Computed values

Crystal  Symmetry  Theory  V/N [Å^3/atom]
FePd3Ni4  I4/mmm, #139  r²SCAN  12.5
Pd2GaS3  Cm, #8  r²SCAN  19.3
Y4Hf3O12  P-1  r²SCAN  13.1
TiIrCo4  F-43m, #216  SevenNet-0 (machine-learned potential)  12.1
Sc5PdNi4  P4/mmm, #123  r²SCAN  16.0
Lu2HfIn5  Cmmm, #65  PET-OMAD-S (machine-learned potential)  22.8
ZrRhAs  F-43m, #216  GAM  19.0
AgBiOS  P4/nmm, #129  r²SCAN+D3(BJ)  17.5
Zn2Cd2STe3  Cmm2, #35  Stillinger-Weber (force field)  28.6
CaPt2Ga2  P4/nmm, #129  r²SCAN  18.6
CdPbP2  I-42d, #122  PBEsol  26.4
Zr3MoW  Cmcm  r²SCAN  19.8